DFT results

[PET-OMat-S (machine-learned potential)] Ga6PSb3As2 [C2]: polycrystalline longitudinal sound velocity = 4.388 km/s, polycrystalline transverse sound velocity = 2.583 km/s, Debye temperature from elastic constants = 286.6 K
[MACE-MPA-0 (machine-learned potential)] B2 NpAs: polycrystalline longitudinal sound velocity = 2.944 km/s, polycrystalline transverse sound velocity = 1.036 km/s, Debye temperature from elastic constants = 126.3 K
[r²SCAN] BaPo [Fm-3m]: polycrystalline longitudinal sound velocity = 2.826 km/s, polycrystalline transverse sound velocity = 1.621 km/s, Debye temperature from elastic constants = 149.0 K
[PBEsol] V2Ti2O7 [C2/m]: polycrystalline longitudinal sound velocity = 7.122 km/s, polycrystalline transverse sound velocity = 3.469 km/s, Debye temperature from elastic constants = 508.2 K